crystal & case & method & remark & result \\
\hline
gaseous SiH2Cl2 & name: dichlorosilane (DCS) & CCSD(T)//ωB97X-D3(BJ) & not checked against measurements & anion vertical electron detachment energy (VEDE) 2.49 eV \\
gaseous AlMe(OH2) & name: aqua(methyl)aluminium & r2SCAN-D4//ωB97X-D3(BJ) & not checked against measurements; more diffuse functions might bind the anion more; the ion is at best metastable & VDE of the anion (dissociated into weakly bound fragments) 0.53 eV \\
gaseous MoHF & name: fluorohydridomolybdenum & r2SCAN-D4//ωB97X-D3(BJ) & not checked against measurements; an electronic state is unsure & anion vertical electron detachment energy (VEDE) 2.31 eV \\
gaseous InH3(NHMe2) & name: (dimethylamine)trihydridoindium & PBE0-D3(BJ)//ωB97X-D3(BJ) & not checked against measurements; the ion is at best metastable & VDE of the anion (dissociated into weakly bound fragments) 1.46 eV \\
gaseous Ru(CO)(CNMe) & name: carbonyl(methyl isocyanide)ruthenium & ωB97M-V//ωB97X-D3(BJ) & not checked against measurements; unsure, as CCSD(T) disagrees; spin-contaminated; lacks the spin-orbit correction & anion vertical electron detachment energy (VEDE) 1.37 eV \\
gaseous HCOCl & name: formyl chloride & ωB97M-V//ωB97X-D3(BJ) & not checked against measurements; spin-contaminated & VDE of the anion (dissociated into weakly bound fragments) 3.42 eV \\
gaseous Ru(PhEt)(cod) & name: (1,5-cyclooctadiene)(ethylbenzene)ruthenium & PBE0-D3(BJ)//ωB97X-D3(BJ) & not checked against measurements; the ion is at best metastable & anion vertical electron detachment energy (VEDE) 0.31 eV \\
gaseous nPr & name: propyl radical & ωB97M-V//ωB97X-D3(BJ) & not checked against measurements; the ion is at best metastable & anion vertical electron detachment energy (VEDE) 0.28 eV \\
gaseous FeBr(CO)3 & name: bromotricarbonyliron & ωB97M-V//ωB97X-D3(BJ) & not checked against measurements & anion vertical electron detachment energy (VEDE) 3.03 eV \\
gaseous BCl2(OtBu) & name: (tert-butoxy)dichloroborane & ωB97M-V//ωB97X-D3(BJ) & not checked against measurements; the ion is at best metastable & anion vertical electron detachment energy (VEDE) 1.20 eV \\
gaseous CF3I & name: trifluoroiodomethane & CCSD(T)//ωB97X-D3(BJ) & not checked against measurements; spin-contaminated & anion vertical electron detachment energy (VEDE) 2.64 eV \\
gaseous CHClI2 & name: chlorodiiodomethane & B2GP-PLYP-D3(BJ)//ωB97X-D3(BJ) & not checked against measurements; not a one-electron transition, so may not be a spectrum's first strong band & VDE of the anion (dissociated into weakly bound fragments) 3.36 eV \\
gaseous Ga(Me-amd) & name: (N,N'-dimethylacetamidinato)gallium & B2GP-PLYP-D3(BJ)//ωB97X-D3(BJ) & not checked against measurements; the ion is at best metastable & E(neutral) − E(anion) at the rearranged anion geometry 0.21 eV \\
gaseous Rh(C5Me5)(CO) & name: carbonyl(pentamethylcyclopentadienyl)rhodium & B2GP-PLYP-D3(BJ)//ωB97X-D3(BJ) & not checked against measurements; lacks the spin-orbit correction & anion vertical electron detachment energy (VEDE) 1.77 eV \\
gaseous CrO(OH) & name: hydroxooxochromium & ωB97M-V//ωB97X-D3(BJ) & not checked against measurements; the double hybrid and the other functionals disagree & anion vertical electron detachment energy (VEDE) 1.61 eV \\
gaseous Ti(OtBu) & name: (tert-butoxo)titanium & PBE0-D3(BJ)//ωB97X-D3(BJ) & not checked against measurements & anion vertical electron detachment energy (VEDE) 0.69 eV \\
gaseous RuH2Cl & name: chlorodihydridoruthenium & r2SCAN-D4//ωB97X-D3(BJ) & not checked against measurements & anion vertical electron detachment energy (VEDE) 2.33 eV \\
gaseous HfI(NMe2)3 & name: tris(dimethylamido)iodohafnium & r2SCAN-D4//ωB97X-D3(BJ) & not checked against measurements; probably a little low, as the bonds to iodine come out too short; the ion is at best metastable & anion vertical electron detachment energy (VEDE) 1.07 eV \\
gaseous Mo(CO)(PH3) & name: carbonyl(phosphine)molybdenum & ωB97M-V//ωB97X-D3(BJ) & not checked against measurements & E(neutral) − E(anion) at the rearranged anion geometry 2.01 eV \\
gaseous Re(NMe2) & name: (dimethylamido)rhenium & ωB97M-V//ωB97X-D3(BJ) & not checked against measurements; includes a large, rough spin-orbit shift & anion vertical electron detachment energy (VEDE) 0.68 eV \\
gaseous n-C3F7OCF=CF2 & name: perfluoro(propyl vinyl ether) & B2GP-PLYP-D3(BJ)//ωB97X-D3(BJ) & not checked against measurements & anion vertical electron detachment energy (VEDE) 2.50 eV \\
gaseous AlH3(PMe3) & name: trihydrido(trimethylphosphine)aluminium & PBE0-D3(BJ)//ωB97X-D3(BJ) & not checked against measurements; the ion is at best metastable & VDE of the anion (dissociated into weakly bound fragments) 1.34 eV \\
gaseous CHF2CF2CHF2 & name: 1,1,2,2,3,3-hexafluoropropane & ωB97M-V//ωB97X-D3(BJ) & not checked against measurements; spin-contaminated; the ion is at best metastable & VDE of the anion (dissociated into weakly bound fragments) 4.90 eV \\
gaseous Ir(C5Me5) & name: (pentamethylcyclopentadienyl)iridium & B2GP-PLYP-D3(BJ)//ωB97X-D3(BJ) & not checked against measurements & anion vertical electron detachment energy (VEDE) 0.96 eV \\